We ran r²SCAN on NaAg₃Bi₂O₆ (C2/c) and found that its net moment is 0.00 μB/atom.

We ran r2SCAN+U on MnWICl₄ (C2) and found that its net moment is 0.00 μB/atom.